DFT results

MgCoP4O12(001) surface (C2/c, monoclinic), top layer 2 O, then O, from the bulk band edges; HSE; EA 4.31 eV
ErBi2O4Cl(001) surface (P4/mmm, tetragonal), top layer half a plane of Cl, then Bi, from the bulk band edges; HSE (remark: 4f levels left out); EA 4.91 eV
Ba3YScS6(12-32) surface (R-3c, rhombohedral), top layer YS (out of Y2S3), then S, from the bulk band edges; r2SCAN+rVV10; EA 2.64 eV
Ca4Sb2S(101) surface (I-42d, tetragonal), top layer half a plane of Sb, then Ca, from the bulk band edges; r2SCAN+rVV10; EA 2.42 eV
YOF(100) surface (Pnma, orthorhombic), top layer F, then Y, from the bulk band edges; r²SCAN; EA -0.37 eV
TaVO4(100) surface (I4_1md, tetragonal), top layer O, then TaVO2, from the bulk band edges; r2SCAN+U; EA 4.89 eV
Cu2SiO3 (Imm2), (051) surface, ending in CuO over half a plane of O and Si, from the bulk band edges; HSE; EA 3.98 eV
Zn2WO4(24-1) surface (C2/c, monoclinic), top layer half a plane of O, then Zn, ZnWO2, half a plane of O and 2 O, from the bulk band edges; HSE; EA 4.02 eV
RbMg(CO3)F(0001) surface (P-62m, hexagonal), top layer MgCO3, then RbF, from the bulk band edges; r²SCAN; EA 0.69 eV
BiMgVO5(10-2) surface (P2_1/c, monoclinic), top layer half a plane of O, then half a plane of O and Mg, from the bulk band edges; r²SCAN; EA 4.26 eV
CuGaSiSe4(110) surface (I-4, tetragonal), top layer half a plane of SiSe2, then CuGaSe2, from the bulk band edges; HSE; EA 3.87 eV
C12H8N4S4Zn(100) surface (C2/c, monoclinic), top layer S, then CH, from the bulk band edges; r2SCAN+rVV10; EA 3.64 eV